DFT results

According to r2SCAN meta-GGA, trigonal PbCaTeO<sub>6</sub> (P312, trigonal) has a ΔE<sub>f</sub> of -1.63 eV atom⁻¹.
At the r2SCAN meta-GGA level, Ni6Ge2As (P-62m) (no spin) shows a ΔE<sub>f</sub> of -0.25 eV atom⁻¹.
According to r2SCAN meta-GGA, monoclinic rubidium lithium silver oxide (Rb<sub>4</sub>LiAgO<sub>4</sub>) (C2/m, monoclinic) has a ΔE<sub>f</sub> of -1.12 eV atom⁻¹.
At the HSEsol level, CsAu3S2 (R-3m) shows a ΔE<sub>f</sub> of -0.50 eV atom⁻¹.
According to r2SCAN meta-GGA, NaPtSi3 (I4mm) has a ΔE<sub>f</sub> of -0.32 eV atom⁻¹.
According to r2SCAN meta-GGA, rhombohedral thallium scandium fluoride (TlScF<sub>6</sub>) (R-3, rhombohedral) has a ΔE<sub>f</sub> of -3.10 eV atom⁻¹.
According to r²SCAN+rVV10, monoclinic ThPSe (P2<sub>1</sub>/c, monoclinic) has a ΔE<sub>f</sub> of -1.70 eV atom⁻¹.
At the r2SCAN meta-GGA level, tetragonal platinum actinium nitride (PtAc<sub>2</sub>N<sub>2</sub>) (I4/mmm, tetragonal) shows a ΔE<sub>f</sub> of -1.28 eV atom⁻¹.